According to PET-OMAD-S (machine-learned potential), Sn₄S₂SeTe [Cm, monoclinic] has a cell volume per atom of 26.1 Å³/atom. At the DFT-r2SCAN level, LiCaZn₄Ga₂Al₂ [C222, orthorhombic] shows a calculated E_gap of 0.00 eV. According to EAM (force field), intermetallic TaMo₄ [I4/m, tetragonal] ((001)-plane biaxial strain: +3.6%) has a cell volume per atom of 16.7 Å³/atom. At the DFT-HSE06 level, KAgO₂ (potassium silver oxide) [C2/c, monoclinic] shows a cell parameter a of 6.810 Å, a lattice parameter b of 8.653 Å, a unit-cell parameter c of 5.785 Å, a theoretical density of 3.699 g/cm3, a mean NN distance of 2.168 Å and a conventional unit cell angle β of 109.5 deg. At the PET-OMAD-S (machine-learned potential) level, intermetallic CaPtAl₃ [I4mm, tetragonal] shows a C44 of 40.26 GPa, a Poisson's ratio (Voigt–Reuss–Hill average) of 0.326, an aggregate compressional wave velocity V_P of 4.663 km/s, an isotropic aggregate V_S of 2.368 km/s and a Debye temperature (elastic) of 294.5 K. According to DFT-PBEsol, Al₃AsSb₂ [P3m1, trigonal] has an electron effective mass of 0.10 m_0. According to DFT-PBEsol, Pb₂MgSnSe₄ (lead magnesium tin selenide) [P2/m, monoclinic] (+0.75% [010] uniaxial strain) has a strain energy E_s of 0.273 meV/atom and a σ (uniaxial, tension positive) of 0.451 GPa. Experimentally, AgSbSe2 (Fm-3m) has a band gap of 0.58 eV (298 K). At the DD-r2SCANH level, AgSbSe₂ [Pnma, orthorhombic] shows a calculated E_gap of 1.43 eV. At the RPA@r2SCAN level, intermetallic PtZnAg₂ [P4mm, tetragonal] shows a formation enthalpy of -0.22 eV per atom. At the HISS level, intermetallic YAu₅ [P6̄2m, hexagonal] shows a minimum optical phonon frequency ω_min at the Γ point (imaginary modes negative) of 44.36 cm⁻¹. At the DFT-r2SCAN level, intermetallic Pd₂RhAl₃ [P3̄m1, trigonal] shows a cell volume per atom of 13.9 Å³/atom. According to DFT-PBEsol, InAsSSe₃ [P1, triclinic] has a hole effective mass (harmonic mean over directions) of 0.297 m_0, a G_VRH of 10.04 GPa, a Young's modulus E in the Hill approximation of 25.95 GPa, a Poisson's ratio (Voigt–Reuss–Hill average) of 0.293 and an aggregate compressional wave velocity V_P of 2.704 km/s.